Calculated properties

Formula, Symmetry, Theory, Elastic shear modulus [GPa], Modulus of elasticity [GPa]
Na₂PdS₂, "Cmc2₁, No. 36", DFT-PBEsol, 16, 43